Calculated properties

Crystal & System & Method & Remark & Result \\
\hline
a free-standing (111) film of 3 cation layers cut from polar orthorhombic (Pca21) ZrO2 & polar axis c, with 1 × (OH⁻ added on the positive face and H⁺ added on the negative face) per 46 Å² cell & r2SCAN+rVV10 & not checked against measurements & mean cation–O bond length for 2-coordinate O on the positively polarized surface 2.03 angstrom; mean Bader charge of 2-coordinate oxygen at the positively polarised face -1.28 e; mean cation–O bond length for 3-coordinate O on the positively polarized surface 2.18 angstrom; mean Bader charge of 3-coordinate oxygen at the positively polarised face -1.33 e; mean cation–O bond length for 4-coordinate O on the positively polarized surface 2.20 angstrom; mean Bader charge of 4-coordinate oxygen at the positively polarised face -1.35 e \\
m-Hf$_{0.5}$Zr$_{0.5}$O$_2$ (101) slab in vacuum (P21/c, 5 cation layers) & Hf and Zr in alternate planes, bare & r2SCAN+rVV10 & not checked against measurements & average M–O_2c bond length at the higher-vacuum-level surface 1.99 angstrom; average net Bader charge of O with 2 cation neighbors at the face with the higher E$_{vac}$ -1.26 e; average M–O_3c bond length at the higher-vacuum-level surface 2.10 angstrom; average net Bader charge of O with 3 cation neighbors at the face with the higher E$_{vac}$ -1.30 e; average M–O_4c bond length at the higher-vacuum-level surface 2.21 angstrom; average net Bader charge of O with 4 cation neighbors at the face with the higher E$_{vac}$ -1.38 e \\
a free-standing (111) film of 2 cation layers cut from monoclinic (P21/c) HfO2 & bare & r2SCAN+rVV10 & not checked against measurements & average surface M–O_2c bond length 1.99 angstrom; mean QTAIM charge of surface O with 2 nearest-neighbour cations -1.27 e; average surface M–O_3c bond length 2.13 angstrom; mean QTAIM charge of surface O with 3 nearest-neighbour cations -1.32 e; average surface M–O_4c bond length 2.19 angstrom; mean QTAIM charge of surface O with 4 nearest-neighbour cations -1.33 e \\